PbSn<sub>3</sub>Au<sub>2</sub> (space group P4<sub>2</sub>/mcm, No. 132) / LDA (remark: doubtful: it includes the strain energy of another functional's geometry) / energy of formation: -0.11 eV/atom
V<sub>2</sub>SSe<sub>3</sub> (space group Pmm2, No. 25) / LDA (remark: doubtful: it includes the strain energy of another functional's geometry) / energy of formation: -0.75 eV/atom
Sn<sub>4</sub>GeTe<sub>5</sub> (space group I4, No. 79), +3% (001) biaxial strain / r2SCAN / mean electron mass: 0.22 m_e
BiSc<sub>3</sub>S<sub>2</sub> (space group Immm, No. 71) / TASK / calculated band gap: 0.00 eV